Computed values

crystal	symmetry	case	functional	vacancy-mediated Na migration barrier (MLIP) [eV]	3D percolation barrier for sodium vacancy hopping, computed with a machine-learning force field (MLFF) [eV]
Na4SiS4	P-421c	ion: Na, by: vacancy	the learned potential PET-MAD (on structures that it relaxed and DFT didn't)	0.17	0.21